Simulation summary

Ni_5 on Si(111):CH$_{3}$, one CH$_{3}$ per outermost Si atom by r²SCAN+rVV10 (remark: this method missed its lab check; reactions weren't searched for, so a lower one may exist) => energy of a surface-bond-breaking form relative to the ground-state intact form 0.00 eV
Ni_5 adsorbed on NH-for-N substituted TiN(111) (the next N layer fully replaced by NH) by r²SCAN+rVV10 (remark: an idealized termination; this method missed its lab check; reactions weren't searched for, so a lower one may exist) => energy of a surface-bond-breaking form relative to the ground-state intact form -1.25 eV
a 5-atom Ta cluster on α-cristobalite SiO2(101) with 4.9 single silanols per nm² by r²SCAN+rVV10 (remark: this method missed its lab check; reactions weren't searched for, so a lower one may exist) => energy of a surface-bond-breaking form relative to the ground-state intact form -3.92 eV
3-atom Cu cluster on β-Si3N4(0001) with 6.0 Si-H and 6.0 NH per nm² by r²SCAN+rVV10 (remark: this method missed its lab check; reactions weren't searched for, so a lower one may exist) => energy of a surface-bond-breaking form relative to the ground-state intact form -0.49 eV